Simulation summary

| Formula | Space group | Method | Result |
|---|---|---|---|
| hexagonal CdRbSb | P63/mmc | HSE06 | theoretical minimum direct band gap 0.75 eV; theoretical electronic band gap Eg with SOC included 0.53 eV; theoretical direct band gap with SOC 0.53 eV |
| rhombohedral CuRu4V3 | R-3m | r2SCAN | ωp 2.40 eV; rms Fermi velocity ⟨v_F²⟩^(1/2) 3.24 ×10⁵ m/s; interconnect figure of merit ρλ 30.8 ×10⁻¹⁶ Ω m²; lowest Drude plasma frequency 2.40 eV; largest intraband plasma frequency 2.41 eV; resistivity scaling figure of merit ρλ for the best axis 29.1 ×10⁻¹⁶ Ω m² |
| orthorhombic TmPS | Pnma | r2SCAN | bulk modulus B0 91 GPa |
| tetragonal TaLi2NaO4 | I-42m | r2SCAN | average Bader charge of Na 0.88 e; average Bader charge of Li 0.90 e; average Bader charge of Ta 2.78 e; average Bader charge of O -1.37 e |
| KSr2NbO5 | Immm | r2SCAN with spin–orbit coupling | spin-splitting energy ΔE (VB) 0.00 meV; linear-in-k valence-band spin-splitting parameter 0.00 eV Å; spin-orbit-induced spin splitting in the conduction band 0.00 meV; coefficient α of the linear-in-k spin splitting in the conduction band 0.00 eV Å |
| hexagonal Zr5Sc | P-62m | r2SCAN | mean Sc Bader volume 13.8 Å3; mean Zr Bader volume 25.4 Å3 |
| BaSrPI | R3m | r2SCAN+rVV10 | per-atom electron population of the occupied Ba(5p) states 6.0; barycentre of the filled part of the Ba 5p band referenced to the valence band edge Ev -12.62 eV; per-atom electron population of the occupied P(3p) states 5.0; barycentre of the filled part of the P 3p band referenced to the valence band edge Ev -0.33 eV; per-atom electron population of the occupied I(5p) states 5.7; barycentre of the filled part of the I 5p band referenced to the valence band edge Ev -3.44 eV |
| tetragonal AuAg2Cu | P4mm | r2SCAN | Cu 3d projected DOS at the Fermi level (states/eV per Cu atom) 0.089; Ag 4d projected DOS at the Fermi level (states/eV per Ag atom) 0.040; Au 5d projected DOS at the Fermi level (states/eV per Au atom) 0.091 |
| Ca2Rh3In | R-3m | r2SCAN | CIELAB lightness 85; redness (a*) -4; color parameter b* 10; C* 11 |
| monoclinic Ag2GeF8 | C2/m | r2SCAN+rVV10 | distance between the nearest germanium and fluorine atoms 1.79 Å; distance between the nearest silver and fluorine atoms 2.03 Å |
| orthorhombic Ga2BiSbO8 | Cmmm | r2SCAN | per-atom electron population of the occupied Ga(4p) states 0.7; barycentre of the filled part of the Ga 4p band referenced to the valence band edge Ev -3.85 eV; per-atom electron population of the occupied Sb(5s) states 0.7; barycentre of the filled part of the Sb 5s band referenced to the valence band edge Ev -8.38 eV; per-atom electron population of the occupied Sb(5p) states 1.1; barycentre of the filled part of the Sb 5p band referenced to the valence band edge Ev -4.88 eV |
| monoclinic SbXeF7 | P21/c | r2SCAN+rVV10 | per-atom electron population of the occupied F(2p) states 5.5; barycentre of the filled part of the F 2p band referenced to the valence band edge Ev -2.17 eV |
| trigonal InZr3CN | P-3m1 | r2SCAN | indium electric field gradient (Vzz) -25.2 ×10²¹ V/m²; asymmetry parameter of the electric field gradient at In 0.00; absolute value of eQV_zz/h at the indium nucleus 471 MHz; highest-frequency In NQR line 78.5 MHz; carbon electric field gradient (Vzz) 0.59 ×10²¹ V/m²; asymmetry parameter of the electric field gradient at C 0.00 |
| orthorhombic Fe2LaGeC | Cmcm | r2SCAN | shear modulus of elasticity 63.8 GPa; E-modulus 160 GPa; negative ratio of transverse to axial strain 0.25; theoretical density 6.98 g cm⁻³; bulk modulus 107 GPa; universal elastic anisotropy (AU) 0.38 |
| orthorhombic ZrPuCuS4 | Imma | r2SCAN | magnetic polarization J 0.37 T; spin polarization P at the Fermi energy 82 % |
| Au2PdSn | F-43m | r2SCAN | imaginary part of the interband dielectric function at 0.5 eV 74; imaginary part of the interband dielectric function at 0.75 eV 31; imaginary part of the interband dielectric function at 1 eV 20; imaginary part of the interband dielectric function at 1.25 eV 15; imaginary part of the interband dielectric function at 1.5 eV 7.2; imaginary part of the interband dielectric function at 2 eV 14 |